Simulation summary

When MgNaAs in P4/nmm is calculated with RPBE, the calculated largest eigenvalue gap in the neighborhood of the Fermi level is 1.111 eV and the calculated electronic gap between occupied and empty levels is 1.111 eV.

When Ga substituting for Sn in SnPtS2Se2 in Pm (1 in 4) is calculated with optB88-vdW, the calculated electronic gap between occupied and empty levels is 0.000 eV.

We ran rSCAN on a neutral Cu vacancy (VCu) (4-fold site) in Cu2SrSb2 in P4/nmm (vs. pure elements, 30 atoms/cell) (remark: doubtful: it includes the strain energy of another functional's geometry) and found that its formation energy E_f is 0.2 eV.

When a 2D sheet of SnTaSe4 in P2/m (2-layer stack) is calculated with optB86b-vdW, the work function is 5.5 eV.

When InTe-II(001) (film thickness 18.9 Å) is calculated with r²SCAN+SOC, the surface energy σ is 0.3 J m⁻².

We ran r²SCAN+D3(BJ) on a 2D sheet of MoWSe2Te2 in Pmn21 (1 monolayer) (remark: doubtful) and found that its conduction band minimum below the vacuum level is 4.5 eV.

When HgMg3STe3(11-20) in P3m1 (film thickness 11.1 Å) is calculated with PW91, the conduction band minimum below the vacuum level is 3.5 eV.

When a neutral Ti vacancy (next to 3 C and 3 N) in Ti2CN in P-3m1 (48-atom cell) is calculated with DFT-LDA, the electronic DOS in a window of about ±0.4 eV centered on the Fermi energy is 0.296 states/eV per atom.